When the Fe3Al2Ge(10-10) surface (space group P63/mmc, hexagonal) (8.4 Å thick film) is calculated with HSEsol, the calculated bandgap energy is 0.0 eV.
We ran vdW-DF on a neutral Ca vacancy in Ca2Ir3Si (space group R-3m, rhombohedral) (periodic cell with 24 atoms) and found that its average DOS within approximately ±0.4 eV of the Fermi level is 0.749 states/eV per atom.
We ran LDA on the Ta2WC3(001) surface (space group I4/mmm, tetragonal) (6.6 Å thick film) (remark: doubtful: it includes the strain energy of another functional's geometry) and found that its surface formation energy is 1.9 J m-2.
When ordered Hf0.25Zr0.25Ti0.5PdCuAl (space group I-42m, tetragonal) is calculated with SCAN+rVV10, the V/N is 15 Å3/atom.
We ran PBEsol on the (010) surface of RhPtGe2 (space group Pmn21) (11.1 Å film) and found that its calculated bandgap energy is 0.0 eV.
We ran PET-OMat-S (machine-learned potential) on the (100) surface of La2NBi (space group P4/nmm) (4.8 Å film) and found that its surface formation energy is 0.6 J m-2.
When a neutral Ir vacancy in La2MnIr3 (space group R-3m) (24-atom cell, from the pure elements) is calculated with optB86b-vdW (remark: doubtful: it includes the strain energy of another functional's geometry), the energy of formation is 2.6 eV.
When a (11-20) slab of Pt7Ni2 (film thickness ~7 Å, {211}-oriented with respect to the parent cubic axes, Ir in place of the outermost Pt) is calculated with LDA, the average DOS within approximately ±0.2 eV of the Fermi level is 1.719 states/eV per atom, the degree of spin polarisation around EF is -21.76 % and the largest local spin magnetic moment μ_spin is 0.764 μ_B.